r²SCAN+rVV10 gives polar orthorhombic (Pca21) HfO2 with Gd on 6.25% of the cation sites and compensating vacancies on 1.56% of the O sites (biaxially strained (0%) (111) film, one Hf30Gd2O63 special quasi-random supercell, monodomain state, direction 1 the long axis and direction 3 the polar axis, with P measured from fluorite) (remark: not checked against measurements) a C44 of 92 GPa, a C55 of 86 GPa and a C66 of 124 GPa.